formula, space group, theory, remark, AlN–InN mixing energy (Fm-3m endmembers as reference) [meV atom⁻¹]
cubic ordered Al0.25In0.75N, Pm-3m, PBEsol, doubtful: it includes the strain energy of another functional's geometry, 182.9
tetragonal ordered Al0.5In0.5N, P4/mmm, PBE, -, 296.5